MnCo$_3$Ni$_{12}$ in P4/mmm, no. 123
functional: r2SCAN
remark: doubtful: the cell isn't fully relaxed
enthalpy of formation: -0.05 eV/atom